Simulation summary

When CdTe (F-43m) is measured, the band gap is 1.56 eV (bulk). Within LC-ωPBE, zinc-blende cadmium telluride is found to have a calculated smallest valence-to-conduction band gap at the same k-point of 6.030 eV. Within DFT (r2SCAN), TiAuGa (F-43m, No. 216) ((001) plane strained biaxially by -1.2%) is found to have a calculated band gap Eg of 0.72 eV.